Computed values

According to LDA on PBEsol geometries, disorder due to antisite defects in tungsten disilicide (I4/mmm) (long-range order parameter 0.76, where 1 is ordered and 0 random) has a g(E<sub>F</sub>), electronic density of states per atom at the Fermi level of 0.30 states/(eV atom) and a per-atom energy increase over the pristine crystal of 0.287 eV/atom.
At the RPBE on rescaled PBEsol geometries level, a freestanding 1.73 nm thick membrane with (100) surface orientation, made of cobalt (Fm-3m) (10 atomic layers) shows a g(E<sub>F</sub>), electronic density of states per atom at the Fermi level of 1.22 states/(eV atom).
According to LDA on PBEsol geometries, amorphous Cu20Si80 (melt-quenched) (remark: not fully relaxed; a learned potential made the glass) has a total DOS per atom at the Fermi energy of 0.19 states/(eV atom).
According to r2SCAN, a freestanding 1.12 nm thick membrane with (111) surface orientation, made of IrAl (Pm-3m) (13 atomic layers, both faces Al-terminated) has a g(E<sub>F</sub>), electronic density of states per atom at the Fermi level of 0.277 states/(eV atom).